First-principles data

Ni$_{5}$CuGa$_{4}$ [P4/mmm], (001) biaxial strain, ε = -1.6% | GGA-PBEsol | density of states within about 0.2 eV of the Fermi level: 0.474 states/eV per atom | mean in-plane stress, positive in tension: -1.273 GPa
NiAgCuAl$_{5}$ [P3m1] | GGA-PBEsol | density of states within about 0.2 eV of the Fermi level: 0.286 states/eV per atom
NiAs-type IrSn, (11$\bar{2}$0) biaxial strain, ε = -1.5% | DFT-LDA | density of states within about 0.2 eV of the Fermi level: 0.434 states/eV per atom | mean Fermi velocity: 7.106 10⁵ m/s | energy relative to the unstrained cell: 6.325 meV/atom | mean in-plane stress, positive in tension: -3.450 GPa
MoCu [Pm-3m] | vdW-DF3-opt1 | density of states within about 0.2 eV of the Fermi level: 1.148 states/eV per atom | mean Fermi velocity: 4.441 10⁵ m/s | energy relative to the Pmma structure: 261.0 meV/atom
CoSnBiSb [Pm] | GGA-PBEsol | density of states within about 0.2 eV of the Fermi level: 0.882 states/eV per atom | spin polarisation near the Fermi level: -29.86 % | largest spin moment on one atom: 0.942 μB
Pd3Cu7 [C2/m], +2.4% uniaxial strain along [001] | vdW-DF3-opt1 | density of states within about 0.2 eV of the Fermi level: 0.338 states/eV per atom
Co4CuAl5 [R-3m] | r²SCAN | density of states within about 0.2 eV of the Fermi level: 0.569 states/eV per atom
MnFe$_{4}$Co$_{2}$Pd [I4/mmm] | rVV10 | density of states within about 0.2 eV of the Fermi level: 0.853 states/eV per atom | spin polarisation near the Fermi level: -32.25 % | largest spin moment on one atom: 2.793 μB | orbital moment of the most magnetic element: 0.059 μB
BaIn$_{6}$Sn$_{2}$ [P4/mmm] | GGA-PBEsol (remark: doubtful) | density of states within about 0.2 eV of the Fermi level: 0.653 states/eV per atom
HfPd$_{3}$ [Pm$\bar{3}$m] | r²SCAN | density of states within about 0.2 eV of the Fermi level: 0.179 states/eV per atom | mean Fermi velocity: 3.738 10⁵ m/s
FeRh3Al2 [P4/mmm] | DFT-LDA | density of states within about 0.2 eV of the Fermi level: 0.503 states/eV per atom | spin polarisation near the Fermi level: -63.41 % | largest spin moment on one atom: 2.958 μB | magnetocrystalline anisotropy (positive for an easy axis): -0.005 meV/atom | magnetocrystalline anisotropy per volume (positive for an easy axis): -0.060 MJ/m³ | orbital moment of the most magnetic element: 0.070 μB
NbAu$_{2}$ [Fd$\bar{3}$m] | revTPSS | density of states within about 0.2 eV of the Fermi level: 1.736 states/eV per atom